According to r2SCAN+rVV10//rev-vdW-DF2, MoO2Cl2 on Mo(321) with 12.6 preadsorbed NH per nm² (1.11 nm² cell) (remark: the same calculation in rev-vdW-DF2 missed its lab check on clean surfaces; a bond is so stretched that an adsorbate may be little more than its pieces; it may split as it lands; an adsorbed state may be short-lived) has a change in adsorption energy from the clean surface (positive if weaker) of 2.87 eV. At the G0W0@ωB97X-D3(BJ)//ωB97X-D3(BJ) level, gaseous GaClI2 (name: chlorodiiodogallium) (remark: not checked against measurements) shows a binding energy of occupied level 2 (counted from the highest, with levels of like energy grouped) of 10.3 eV, a binding energy of occupied level 3 (counted from the highest, with levels of like energy grouped) of 10.5 eV, a binding energy of occupied level 4 (counted from the highest, with levels of like energy grouped) of 10.7 eV, a binding energy of occupied level 5 (counted from the highest, with levels of like energy grouped) of 11.2 eV, a binding energy of occupied level 6 (counted from the highest, with levels of like energy grouped) of 12.3 eV and a binding energy of occupied level 7 (counted from the highest, with levels of like energy grouped) of 12.6 eV. At the r2SCAN+rVV10 on rev-vdW-DF2 geometries level, an ordered monolayer of the thiol C11H24S (R-SH → RS* + ½ H2, R = undecyl) on (111) face of bare rhodium (5.36 molecules per nm², 1 per cell) (remark: this kind of calculation missed its lab check; such changes were mostly too negative) shows a change in work function on coating of -1.97 eV. According to LAK on r2SCAN geometries, an O atom (bonded to 2 In and 2 Zn; to 2 In and 1 Zn without the defect; 2.98 Å from the defect) at an O vacancy with one H 3.7 Å away (charge -1; as H on metal; the missing O was bonded to 1 In, 1 Ga and 2 Zn; the metals nearest to the vacant site are Ga at 1.2 Å, Ga at 1.7 Å, Ga at 2.8 Å, Zn at 3.0 Å and In at 3.3 Å) in melt-quenched amorphous InGaZnO4 (quench rate 3 K/ps) (remark: such values missed their lab check; a learned potential made the glass; it may ionize in a larger cell; metals trap two of the electrons, and in HSE06 such forms are almost never as stable as charge +1) has a quadrupole coupling C_Q of ¹⁷O of 2.53 MHz. According to LAK on r2SCAN geometries, a Zn atom (bonded to 4 O; 3.26 Å from the defect) at an O vacancy (charge 0; the missing O was bonded to 4 In; nearest metals In at 1.4 Å, In at 2.0 Å, In at 2.4 Å, In at 2.5 Å and Zn at 3.3 Å) in indium zinc oxide (amorphous, 1 In per 1 Zn) (remark: such values missed their lab check; a learned potential made the glass) has a quadrupole coupling C_Q of ⁶⁷Zn of 17.1 MHz. According to rev-vdW-DF2//r2SCAN+rVV10, the etch step (*N)2(*NH)SiF + Cl(g) → (*N)2SiClF + *NH• (Cl• breaking the Si-N back bond (to *NH), from the Si side) on β-Si3N4(0001) surface terminated with 6.0 F and 6.0 NH per nm² (1.50 nm² cell) (remark: not checked against measurements; the gas has taken charge in one state, which semilocal DFT tends to put too low; without the halogen atom's spin-orbit coupling) has an adsorption energy before reaction (negative if bound) of -0.69 eV. At the r2SCAN with half a core hole level, an O atom (neighbours Zn at 1.95 Å (which has 4 O), Zn at 1.99 Å (5 O), Zn at 2.06 Å (5 O), In at 2.16 Å (6 O)) in amorphous 1:1:2 indium-gallium-zinc oxide (defect-free, quenched sample 6, 1 eV broadening, energy scale calibrated to ZnO's measured peak) (remark: such values missed their lab check; a learned potential made the glass) shows an onset of the O K-edge absorption (where the cross-section reaches 0.25 Mb) of 531.75 eV, a centroid of the O K-edge absorption (over 528 to 548 eV) of 539.12 eV, a peak energy of the O K-edge absorption (1st of 4 peaks) of 533.8 eV, a peak energy of the O K-edge absorption (2nd of 4 peaks) of 537.9 eV, a peak energy of the O K-edge absorption (3rd of 4 peaks) of 541.1 eV and a peak energy of the O K-edge absorption (4th of 4 peaks) of 542.9 eV. At the r2SCAN level, halite-structured Al0.67Sc0.33N with a cation-site Hf occupancy of 8.33% and an anion-site C occupancy of 8.33% (stress-free, one quasi-random Al28Sc16Hf4C4N44 cell) (remark: the same calculation in HSE06 missed its lab check) shows a calculated band gap (counting any defect levels) of 1.0 eV.